Simulation summary

crystal  symmetry  system  theory  result
Ti-Nb-Al compound Ti6NbAl5  Cmmm, No. 65  +2.4% (010) biaxial strain  rMS-RPBEl  average DOS within approximately ±0.4 eV of the Fermi level 0.842 states/eV per atom
δ-UO3  -  -  SevenNet-0 (machine-learned potential)  energy difference ΔE with respect to the P212121 phase -65.14 meV per atom
V-Rh-Co-Ir compound VRhCoIr  Pmmm, No. 47  under biaxial strain of +1.6% in the (001) plane, other dimensions fixed  DFT-PBEsol  average DOS within approximately ±0.2 eV of the Fermi level 0.672 states/eV per atom; mean Fermi speed 3.878 10⁵ m/s; strain energy per atom 13.22 meV per atom; average in-plane stress (tensile positive) 10.19 GPa
Os2BC3  Fmm2, No. 42  -  DFT-PBEsol  formation energy per atom 0.55 eV atom⁻¹